Calculated properties

Task: estimate the r2SCAN+rVV10 shifted to the HSE06 gap result for Ca11InSb9 (space group Iba2).
Answer: refractive index at long wavelengths 3.48, electronic permittivity 12.1, refractive index at 589 nm 4.72, birefringence at long wavelengths 0.232, birefringence at 589 nm 0.911 and onset of direct absorption at 1 per μm 1.55 eV